Simulation summary

compound; functional; remark; activation energy including any defect formation [eV]
volume diffusion of Te in fcc Ag; GGA-PBEsol; the same calculation in r2SCAN missed its lab check; 1.45